DFT results

formula, symmetry, measured, method, result
CsReCl4, I4/mcm, -, r²SCAN+rVV10, formation energy per atom -1.16 eV/atom
CoCl2, Fd-3m, "CoCl2 (R-3m): density 3.4 g/cm³ (298 K), cohesive energy 3.42 eV per atom (heats of formation)", r²SCAN+rVV10, density 3.52 g/cm^3; signed distance to the hull of all other phases (positive above) 16 meV/atom; cohesive energy Ec 3.60 eV/atom
Suzuki phase Na6MnCl8, -, -, r²SCAN+U, current spin polarization P (maximized over direction) 0.0 %; largest altermagnetic band splitting 0.00 eV; avg. altermagnetic splitting ΔE_avg 0.000 eV
K2AgFeF6, Fm-3m, -, r²SCAN+U, formation energy per atom -2.56 eV/atom
CsC, Pnma, -, HSE06, theoretical E_gap 4.27 eV
UFeAs2, P4/nmm, -, r²SCAN, maximum local magnetic moment 2.94 Bohr magnetons; spontaneous magnetization 0.00 T; absolute value of the spin polarization at EF 0.0 %
Li5CuSbAs, Pmma, -, r²SCAN+rVV10, formation energy per atom -0.62 eV/atom
AlV2O5, Fdd2, -, r²SCAN+U, theoretical E_gap 0.34 eV
KCuS, Cmcm, -, r²SCAN+rVV10, magnetic moment per atom 0.00 μ_B/atom
La6CoSi3, Immm, -, r²SCAN, formation energy per atom -0.50 eV/atom
K4CdP2, R-3m, -, r²SCAN+rVV10, G 9 GPa; tensile modulus 23 GPa
LiLuOF2, Cmcm, -, HSE06, theoretical E_gap 6.54 eV
MgMnZn4, F-43m, -, r²SCAN, magnetic moment per atom 0.00 μ_B/atom
ScOsIr2, P4/mmm, -, r²SCAN, G 117 GPa; tensile modulus 306 GPa
Ni3V2S6, C2/m, -, r²SCAN, volume per atom 15.5 Å3/atom
Li4CuB4, Immm, -, "the learned potential PET-MAD, at its own relaxed structure and not DFT's", volume per atom (ML potential) 11.09 Å3/atom; formation energy predicted by a machine-learning potential -0.064 eV/atom; energy relative to competing phases (MLIP) 133 meV/atom